Crystal; System; Theory; Remark; Initial-state O 1s binding-energy shift (relative to its element's mean in the defect-free film) [eV]; Initial-state O 1s binding-energy shift (relative to the same atom without the defect) [eV]
a-Ga-Zn-O (cation ratio Ga:Zn = 1:1); "O atom (bonded to 1 Ga and 2 Zn; to 1 Ga and 3 Zn without the defect; 3.74 Å from the defect) at interstitial H (charge -1; as a hydroxyl; nearest metals Zn at 2.4 Å, Ga at 2.5 Å, Ga at 2.6 Å, Zn at 2.7 Å and Ga at 3.0 Å)"; r²SCAN; "not checked against measurements; a learned potential made the glass; metals trap two of the electrons; includes a lasting rearrangement of the glass; without the cell's charged background, about 0.2 eV higher per unit of positive charge; with the core hole its sign may differ"; -0.36; -0.19
amorphous In-Ga oxide (In:Ga = 1:5); "O atom (bonded to 2 In and 1 Ga; 2.59 Å from the defect) at an O vacancy holding one H (charge -1; as H on metal; the missing O was bonded to 1 In and 2 Ga; nearest metals Ga at 1.3 Å, Ga at 2.0 Å, In at 2.2 Å, Ga at 3.5 Å and Ga at 3.6 Å)"; r²SCAN; "not checked against measurements; a learned potential made the glass; metals trap two of the electrons, and in HSE06 such forms are almost never as stable as charge +1; without the cell's charged background, about 0.2 eV higher per unit of positive charge; with the core hole its sign may differ"; -0.18; -0.07